Simulation summary

Task: estimate the vdW-DF2 result for As2Hg3P3Sb (P31m).
Answer: formation energy referenced to the P3m1 phases of HgAsP and HgSbP 1.493 meV atom⁻¹

Q: What does WC give for AsLi2Rb (R3m)?
A: The atomic volume is 27.1 A^3/atom.

Task: estimate the HSE06+D3(BJ) result for S5SeSn3 (Cm) (remark: doubtful).
Answer: directionally averaged hole effective mass (harmonic mean) 0.571 m_e

Task: estimate the LDA result for Ag2GeMgS4 (I-42m) (remark: without LO-TO splitting).
Answer: top zone-centre optical mode 369 cm-1

Task: estimate the GGA-PBEsol result for CHf2N2Nb (Imm2).
Answer: aggregate compressional wave velocity VP 6.612 km s⁻¹, shear sound speed (polycrystalline) 3.887 km s⁻¹ and θD from elastic constants 570.4 K

Task: estimate the GGA-PBEsol result for AgGeNS (C2/c).
Answer: electron effective mass m* 0.32 m_e

Q: What does HSE give for VNb3C2N2 (P4/mmm)?
A: The atomic volume is 10.3 A^3/atom.

Q: What does GGA-PBEsol give for AgCd2BO4 (I-42m)?
A: The atomic volume is 12.3 A^3/atom.

Q: What does SOGGA give for AuCuGa2Se2Te2 (C2)?
A: The heat of formation is -0.23 eV/atom.

Task: estimate the r2SCAN+D3(BJ) result for Cl4NaOTa (C2) ((100) in-plane biaxial strain of -1.6%) (remark: without LO-TO splitting).
Answer: top zone-centre optical mode 546 cm-1

Task: estimate the MS2 result for GaH5Sr (F-43m) (with the lattice vectors of BaGaH5).
Answer: theoretical minimum vertical band gap 3.368 eV

Q: What does GGA-PBEsol give for Al2FeIr2PdTi2 (P-4m2) ((001) in-plane biaxial strain of +2%) (remark: without LO-TO splitting)?
A: The top zone-centre optical mode is 355 cm-1.

Q: What does GGA-PBEsol give for Mg3P2 (P-3m1) (remark: without LO-TO splitting)?
A: The top zone-centre optical mode is 339 cm-1.

Q: What does MACE-MPA-0 (machine-learned potential) give for AlTaY (P4/nmm) (remark: without LO-TO splitting)?
A: The top zone-centre optical mode is 217 cm-1.

Task: estimate the rVV10 result for Hf2S2Se4V (C2).
Answer: heat of formation -1.15 eV/atom

Q: What does r²SCAN give for Ag2Se3Si (P2_1/c) (-3.6% [010] uniaxial strain)?
A: The theoretical VBM–CBM gap is 1.15 eV.

Task: estimate the LDA (VWN) result for As2BaBi (C2/m).
Answer: theoretical VBM–CBM gap 0.00 eV

Q: What does OFR2 give for SrCa3Ga2 (P4mm) (remark: doubtful)?
A: The D(E) averaged from about 0.2 eV below to about 0.2 eV above EF is 0.676 states/eV per atom.

Task: estimate the GGA-PBEsol result for LaRhGe (P-6m2) (remark: without LO-TO splitting).
Answer: top zone-centre optical mode 224 cm-1

Task: estimate the r²SCAN result for RhY2 (Fm-3m) (remark: doubtful: this method may have relaxed the cell to another structure than the given one).
Answer: D(E) averaged from about 0.2 eV below to about 0.2 eV above EF 0.834 states/eV per atom and mean magnitude of the group velocity on the Fermi surface 4.230 10⁵ m/s

Task: estimate the r2SCAN+rVV10 result for Al2Fe3Pb (P-6m2).
Answer: theoretical VBM–CBM gap 0.00 eV

Task: estimate the HSE result for CdHfO3 (R-3).
Answer: theoretical minimum vertical band gap 4.722 eV

Q: What does EAM (force field) give for AuAg (P-6m2)?
A: The atomic volume is 16.8 A^3/atom.

Q: What does r²SCAN give for 1T-Se2Ti (+2.4% strain along the [1-100] axis, no transverse cell relaxation)?
A: The D(E) averaged from about 0.2 eV below to about 0.2 eV above EF is 0.216 states/eV per atom and the mean magnitude of the group velocity on the Fermi surface is 2.886 10⁵ m/s.

Q: What does MACE-MPA-0 (machine-learned potential) give for S4Sc2Ti (Cmmm)?
A: The heat of formation is -1.76 eV/atom.

Task: estimate the GGA-PBEsol result for MgScMn2Al (I-4m2).
Answer: atomic volume 16.5 A^3/atom

Task: estimate the HSE result for La2O4Zn (I4/mmm).
Answer: θD from elastic constants 404.8 K

Q: What does r²SCAN give for ordered Hf2In0.5Al0.5 (P-6m2) (with the lattice vectors of Sc4InAl)?
A: The product of resistivity and electron mean free path along the c direction is 12.22 10⁻¹⁶ Ω m².

Task: estimate the GGA-PBEsol result for InGa5P3As3 (P3m1) (remark: doubtful: the gap is so narrow that the bands may be inverted).
Answer: directionally averaged hole effective mass (harmonic mean) 0.148 m_e

Task: estimate the GGA-PBEsol result for ordered AlP0.5As0.25Sb0.25 (Pmm2).
Answer: aggregate compressional wave velocity VP 6.150 km s⁻¹, shear sound speed (polycrystalline) 3.433 km s⁻¹ and θD from elastic constants 399.8 K

Q: What does MACE-MPA-0 (machine-learned potential) give for AgBa2CCo (P4/mmm) (1.5 GPa)?
A: The lowest zone-center optical phonon frequency (negative if imaginary) is 17.59 cm-1.

Task: estimate the GGA-PBEsol result for stannite Cu2GeSe4Zn ((001) in-plane biaxial strain of -2%) (remark: without LO-TO splitting).
Answer: top zone-centre optical mode 267 cm-1